First-principles data

Calculations on Cu2HgSiTe3S [Cm] with DFT (r2SCAN) yield a magnetic moment per atom of 0.0 μB per atom.